SCAN+rVV10 predicts that Mg substituting for Fe in FeIr3 (Pm-3m) (1 in 8) has a density of states within about 0.4 eV of the Fermi level of 0.906 states/eV per atom, a spin polarisation near the Fermi level of 28.82 % and a largest spin moment on one atom of 3.168 μB.

PBEsol gives Mg$_6$In$_2$N (No. 123) a density of states within about 0.4 eV of the Fermi level of 0.336 states/eV per atom.

PBEsol predicts that a neutral tantalum vacancy defect in Ta$_2$MoRh$_9$ (No. 123) (simulation box of 48 atoms) has a density of states within about 0.4 eV of the Fermi level of 0.695 states/eV per atom.

r²SCAN+D3(BJ) predicts that a neutral carbon interstitial in Ag$_5$Al$_4$ (No. 139) (simulation box of 27 atoms) has a density of states within about 0.4 eV of the Fermi level of 0.304 states/eV per atom.